Computed values

At the r²SCAN level, trigonal Ga4Al2As3P3 (space group P3m1, trigonal) shows a ρ of 4.178 g/cc, a mean nearest-neighbour distance of 2.394 angstrom, a cell length a of 3.921 angstrom, a c lattice constant of 19.41 angstrom and an average distance from the As site to its 4 nearest neighbors of 2.433 angstrom. At the r²SCAN level, tetragonal BaCa2Zn (space group P4/mmm, tetragonal) shows a ρ of 3.129 g/cc, a mean nearest-neighbour distance of 3.360 angstrom, a cell length a of 3.807 angstrom, a c lattice constant of 10.36 angstrom and an average distance from the Zn site to its 8 nearest neighbors of 3.211 angstrom. At the r²SCAN level, cubic Pt3Al (space group Pm-3m, cubic) (-1.2% biaxial strain parallel to (001)) shows a ρ of 17.48 g/cc, a mean nearest-neighbour distance of 2.717 angstrom, a d_min(Pt–first shell) of 2.717 angstrom, a longest Pt–neighbour distance in the first coordination sphere of 2.751 angstrom and a (001) out-of-plane strain of 1.256 %. When unstrained Pt3Al (phase not stated) is measured, the density is 17.453 g/cm³ (X-ray). According to r²SCAN, Sr2AgAu3Al6 (space group P-6m2) has a ρ of 7.177 g/cc, a mean nearest-neighbour distance of 2.796 angstrom, a cell length a of 5.653 angstrom, a c lattice constant of 8.659 angstrom, a mean bond length at the Ag site for 6-fold coordination of 2.725 angstrom and a mean bond length at the Au site for 6-fold coordination of 2.706 angstrom.